At the GGA-PBEsol level, tetragonal GaCd2CuSe4 (I-4, No. 82) ((110) biaxial strain, ε = -1.2%) shows a mean atomic volume of 24.2 A^3/atom. According to PET-OMAD-S (machine-learned potential), cubic IrRu3Sc4 (Im-3m, No. 229) has a mean atomic volume of 15.9 A^3/atom. According to r2SCAN meta-GGA, monoclinic ordered SnS0.6Te0.4 (C2/m, No. 12) has a mean atomic volume of 27.7 A^3/atom. At the HSE06 hybrid DFT level, orthorhombic CaAuCsTe2 (Cmme, No. 67) shows a computed Eg (direct) of 2.737 eV. At the HSE06 hybrid DFT level, VTiSiC3 (P3m1) shows a mean atomic volume of 11.4 A^3/atom. According to r2SCAN meta-GGA, hexagonal dihafnium sulfide (P63/mmc, No. 194) ((0001) biaxial strain, ε = -0.75%) has a strain along the (0001) plane normal of 0.500 %. According to r2SCAN meta-GGA, YAgSi (P63mc) has a mean atomic volume of 20.5 A^3/atom. According to HSE06 hybrid DFT, orthorhombic PdNa2S2 (Cmc21, No. 36) has a formation energy from the elements of -0.99 eV/atom. At the rev-vdW-DF2 level, orthorhombic ZnCdMgS3 (Imm2, No. 44) shows a conduction-band effective mass of 0.18 m_e. At the DSH level, hexagonal ordered Mg0.75Zn0.25O (P-6m2, No. 187) shows a computed energy gap of 5.81 eV. According to PBEsol+DMFT, 1T-manganese diselenide ((0001) biaxial strain, ε = +1.5%) has a largest paramagnetic-state d-shell local moment at long times of 3.167 μ_B and a largest instantaneous d-electron local moment of 3.401 μ_B. At the HSE06 hybrid DFT level, tetragonal CuFeN (P4/nmm, No. 129) shows a computed energy gap of 0.00 eV. According to HSE06 hybrid DFT, trigonal Ga2Ir2YMg (P-3m1, No. 164) has a bulk modulus B of 120 GPa. At the optB86b-vdW level, orthorhombic Be4SO3 (Amm2, No. 38) ((001) biaxial strain, ε = +2%) shows a mean atomic volume of 9.3 A^3/atom. According to r2SCAN meta-GGA, cubic zinc oxide (Pm-3n, No. 223) has a mass per unit volume of 4.666 g/cm3, an average distance from each atom to its closest neighbor of 1.973 Å, a lattice constant a of 5.580 Å and a mean distance between the zinc site and the 4 closest atoms of 1.973 Å. In the lab, ZnO (zincite, P63mc) shows a density of 5.6 g/cm³. According to HISS, SrY2F8 (C2/m) (-1% uniaxial strain along [001]) has a computed energy gap of 10.57 eV. At the GGA-PBEsol level, VB (Pnma) (on the lattice of MnB) (remark: without LO-TO splitting) shows a top zone-centre optical mode of 821 1/cm. At the DFT-LDA level, Cu2In2TeS3 (C2) shows a formation energy from the elements of -0.48 eV/atom. At the TM level, cubic PdCu4La (F-43m, No. 216) shows a mean atomic volume of 15.0 A^3/atom. According to GGA-PBEsol, trigonal Mn2CaP2 (P-3m1, No. 164) (-0.75% axial strain in the [0001] direction) (remark: without LO-TO splitting) has a top zone-centre optical mode of 406 1/cm. According to r2SCAN+rVV10, TiTaCoAl5 (P4/mmm) (on the lattice of TiTaNbAl5) has a magnetic moment of 0.49 Bohr magnetons per atom. At the HSE06 hybrid DFT level, pyrochlore lutetium stannate shows a computed Eg (direct) of 4.421 eV. According to HSE06 hybrid DFT, monoclinic Ga2CuLiSeS3 (Cm, No. 8) has a highest zone-center phonon frequency of the computed cell of 407.8 1/cm and a ΔE_mix vs. I-42m LiCuGa2Se4 and I-42m LiCuGa2S4 of 3.995 meV/atom. At the HSE06 hybrid DFT level, tetragonal Al4CuIr (P4/mcc, No. 124) shows a minimum optical phonon frequency ω_min at the Γ point (imaginary modes negative) of 63.16 1/cm.